Computed values

| crystal | symmetry | system | functional | result |
|---|---|---|---|---|
| CoHf₂Ge₂(100) surface | P4/mbm | 6.2-Å-thick slab | r2SCAN | average nearest-neighbor distance 2.490 Å; extent of the slab's atomic coordinates along the surface normal 5.515 Å; shortest interatomic distance 2.337 Å |
| Ag4GeSb3Te8 | R-3m | - | LDA | elastic stiffness constant C33 85.82 GPa; elastic stiffness constant C44 37.18 GPa; Poisson's ratio from the Hill-averaged bulk and shear moduli 0.322 |
| Au₅Pt₄ | I4/mmm | - | SevenNet-l3i5 (machine-learned potential) | compression modulus 178 GPa |
| GaTl₂LiF₆ | P3̄m1 | neutral vacant Tl site (VTl), 30-atom simulation cell | AM05 | total magnetization of the cell 1 μ_B; maximum local spin moment 0.472 μ_B |